atomic Cl adsorbed on amorphous SiO2 with 4.1 F per nm², coverage of 0.69 × 10¹⁴ cm⁻²
functional: r²SCAN+rVV10
remark: one small patch, and a learned potential made the glass; the surface is metastable, as it has a lower form
closest nonbonded contact between adsorbate Cl and surface O: 2.66 Å